| Formula | Symmetry | System | Theory | Result |
|---|---|---|---|---|
| NbAuLi | Cmme | on the lattice of NbAuAg | HISS | computed band gap 0.0 eV |
| ScPd₅S | P4/mmm | - | SevenNet-l3i5 (machine-learned potential) | volume 16 Å³ per atom |